First-principles data

Crystal; Symmetry; Theory; d_min(Te–first shell) [Å]; Maximum distance from Te to its first-shell neighbors [Å]
Cu2HgGeS2Te2; C2; r2SCAN meta-GGA; 2.596; 2.799
AuAsTe4; C2/m, monoclinic; r2SCAN meta-GGA; 2.827; 3.289